Calculated properties

tungsten(VI) oxide (#14) was studied in r2SCAN+rVV10, where its mass density equals 7.56 g/cm3, its ΔE vs. competing phases equals -69 meV per atom and its atomization energy per atom equals 6.57 eV per atom. Experimentally, WO3 (triclinic, P-1) has a density of 7.16 g/cm³ and a cohesive energy of 6.3084 eV per atom (0 K). Within r2SCAN, CaCuSeF (#129) is found to have an enthalpy of formation of -2.2 eV per atom. Within r2SCAN+rVV10, MnThI₆ (#146) is found to have an enthalpy of formation of -1.2 eV per atom. YTiB₄ (#71) was studied in r2SCAN, where its enthalpy of formation equals -0.7 eV per atom. Within optB86b-vdW, TlTbF₆ (#38) is found to have a mass density of 8.15 g/cm3 and a ΔE vs. competing phases of 29 meV per atom. Within r2SCAN+U, Ag₃FeSc₃RhO₉ (#25) is found to have an enthalpy of formation of -2.2 eV per atom. GdTi₂B₆ (#51) was studied in PBE, where its net spin moment equals 0.0 μ_B/atom. Within r2SCAN, CaTi₂O₅ (#2) is found to have a calculated direct band gap of 2.09 eV. LiCoSO₃F₃ (#2) was studied in r2SCAN+U, where its mass density equals 2.97 g/cm3 and its ΔE vs. competing phases equals 24 meV per atom. Lu₂Mn₁₃O₁₆ (#12) was studied in r2SCAN+U, where its calculated direct band gap equals 1.92 eV. Within PBEsol, Co2RhSn (F-43m) (compare: mixture) is found to have a GGA-PBEsol atomic volume of 13.38 A^3/atom, a PBEsol formation enthalpy ΔHf at 0 K of -0.054 eV per atom and a PBEsol max. site moment of 1.55 μB. Within HSE06, ZnIn₂SnSb₄ (#121) is found to have a calculated direct band gap of 0.41 eV.